the gas-phase dissociation Ni(O)H⁺ (rearranged) → NiO⁺ + H was studied in ωB97M-V//ωB97X-D3(BJ) (remark: not checked against measurements), where its dissociation energy (T = 0 K) equals 4.91 eV.
the fragmentation pathway [SO2F]⁺ → SOF + [O]⁺ (gas phase) was studied in ωB97M-V//ωB97X-D3(BJ) (remark: not checked against measurements), where its dissociation energy (T = 0 K) equals 6.74 eV.
the gas-phase dissociation HfCl2(OMe)2⁺ → HfCl2(OMe) + OCH3⁺ (rearranged) was studied in ωB97M-V//ωB97X-D3(BJ) (remark: not checked against measurements), where its dissociation energy (T = 0 K) equals 2.33 eV.
Within ωB97M-V//ωB97X-D3(BJ), the gas-phase dissociation tBuSH⁻ (in loosely held pieces) → CH3C(CH2)(CH3)SH + H⁻ (parent molecule: tert-butanethiol) (remark: not checked against measurements; the ion is at best metastable) is found to have a dissociation energy (T = 0 K) of 3.00 eV.
the gas-phase dissociation BCl2(NHtBu)⁺ → BCl(NHtBu) + Cl⁺ was studied in ωB97M-V//ωB97X-D3(BJ) (remark: not checked against measurements), where its dissociation energy (T = 0 K) equals 8.86 eV.
the gas-phase fragmentation pathway [PS]⁺ → [S]⁺ + P was studied in ωB97M-V//ωB97X-D3(BJ) (remark: not checked against measurements; unsure, as CCSD(T) disagrees), where its dissociation energy (T = 0 K) equals 7.16 eV.
the gas-phase dissociation Ti(NH2)(NMe2)2⁻ → Ti(NH2)(NMe2) + NMe2⁻ was studied in ωB97M-V//ωB97X-D3(BJ) (remark: not checked against measurements; a ground state's spin is unsure; a structure keeps a stray imaginary mode; the ion is at best metastable), where its dissociation energy (T = 0 K) equals 3.04 eV.
Within ωB97M-V//ωB97X-D3(BJ), the gas-phase dissociation ZnHPh⁺ → ZnH⁺ + Ph (remark: not checked against measurements) is found to have a dissociation energy (T = 0 K) of 2.61 eV.
the gas-phase dissociation Al(C5Me5)Me2⁻ (rearranged) → AlMe2⁻ + C5Me5 was studied in ωB97M-V//ωB97X-D3(BJ) (remark: not checked against measurements; the ion is at best metastable), where its dissociation energy (T = 0 K) equals 2.12 eV.
the gas-phase dissociation MeCH=NH⁺ → HCNH⁺ + CH3 (parent molecule: ethanimine) was studied in ωB97M-V//ωB97X-D3(BJ) (remark: not checked against measurements), where its dissociation energy (T = 0 K) equals 1.49 eV.
CO⁺ formation by elimination of neutral MoH(CO)2 from gas-phase MoH(CO)3⁺ was studied in ωB97M-V//ωB97X-D3(BJ) (remark: not checked against measurements), where its dissociation energy (T = 0 K) equals 8.49 eV.
Within ωB97M-V//ωB97X-D3(BJ), the gas-phase dissociation Ir(iPr-amd)(CO)2⁺ → Ir(CO)2 + iPr-amd⁺ (rearranged) (iPr-amd: N,N'-diisopropylacetamidinato) (remark: not checked against measurements) is found to have a dissociation energy (T = 0 K) of 2.73 eV.